DFT (r2SCAN) predicts that zinc diffusing by the vacancy mechanism in TaN (P-62m) (occupying the Ta lattice site, associated with a missing Ta atom) (remark: not checked against measurements; may not be converged with the cell's size) has a solute-vacancy binding energy (positive if they attract) of -0.21 eV. optB86b-vdW on r²SCAN geometries gives tin diffusing by the vacancy mechanism in RhAl (Pm-3m) (occupying the Al lattice site, associated with a missing Al atom) (remark: not checked against measurements) a solute-vacancy binding energy (positive if they attract) of 0.41 eV. PBEsol on r²SCAN geometries predicts that cadmium diffusing by the vacancy mechanism in TiTaN2 (I41/amd) (ordered alloy, substitutional on the N site, paired with a N vacancy) (remark: not checked against measurements) has a solute-vacancy binding energy (positive if they attract) of 0.96 eV. PBEsol on r²SCAN geometries predicts that Na migration by the vacancy mechanism in RuSi (Pm-3m) (on Si's site, paired with a vacancy of Si) (remark: not checked against measurements; may not be converged with the cell's size) has a solute-vacancy binding energy (positive if they attract) of -0.40 eV. optB86b-vdW on r²SCAN geometries predicts that iron diffusing by the vacancy mechanism in ZrN (Fm-3m) (occupying the N lattice site, associated with a missing N atom) (remark: not checked against measurements) has a solute-vacancy binding energy (positive if they attract) of 0.02 eV. DFT (r2SCAN) gives iron diffusing by the vacancy mechanism in Ti3SiC2 (P63/mmc) (occupying the Si lattice site, associated with a missing Si atom) (remark: not checked against measurements) a solute-vacancy binding energy (positive if they attract) of -0.02 eV. DFT (r2SCAN) gives Sn migration by the vacancy mechanism in TaB2 (P6/mmm) (on Ta's site, paired with a vacancy of Ta) (remark: not checked against measurements; the ideal crystal is unstable in this method) a solute-vacancy binding energy (positive if they attract) of 0.38 eV. optB86b-vdW on r²SCAN geometries gives manganese diffusing by the vacancy mechanism in HfC (Fm-3m) (occupying the Hf lattice site, associated with a missing Hf atom) (remark: not checked against measurements) a solute-vacancy binding energy (positive if they attract) of 1.08 eV.